Calculated properties

PBE predicts that LaSbAs (space group P4/nmm) has a formation energy of -0.90 eV/atom.